DFT results

When Hf3Ti3Mo2N4 [C2] is calculated with rev-vdW-DF2 (remark: doubtful: it includes the strain energy of another functional's geometry), the formation energy per atom is -1.15 eV atom⁻¹.